First-principles data

Task: estimate the r2SCAN result for Er on Be's site in wurtzite BeO (P63mc).
Answer: distance from the Er atom to its nearest neighbour, O (charge -2) 2.07 Å, displacement of the Er atom from the lattice site (charge -2) 0.43 Å, distance from the Er atom to its nearest neighbour, O (charge -3) 2.08 Å and displacement of the Er atom from the lattice site (charge -3) 0.41 Å